Crystal & System & Functional & Remark & ΔE_rxn (species adsorbed separately) [eV] \\
\hline
dissociation of adsorbed Ta(CH3)NCl2 to adsorbed TaNCl2 and CH3 on N-terminated ε-TaN(10-11) & - & optB88-vdW//rev-vdW-DF2 & this method puts whole depositions too far uphill & -0.55 \\
reaction SiH3Cl* → SiH2Cl* + H* on Si-terminated MnP-type RhSi(011) (axes b < a < c) precovered with 12.6 Si per nm² & 1.58 nm² cell & RPBE//rev-vdW-DF2 & not checked against measurements; the search may have missed a lower arrangement of the layer & -0.74 \\
the reaction Ti(CH3)Cl3* + SiCl3* → Ti(CH3)Cl2* + SiCl4* on Si/Ti-terminated C54-TiSi2(131) (axes a < b < c) & - & optB88-vdW//rev-vdW-DF2 & this method puts whole depositions too far uphill & 1.55 \\
the reaction H2O* → OH* + H* on Ir(111) precovered with 7.8 CO per nm² & 1.03 nm² cell & r2SCAN+rVV10//rev-vdW-DF2 & not checked against measurements & 0.36 \\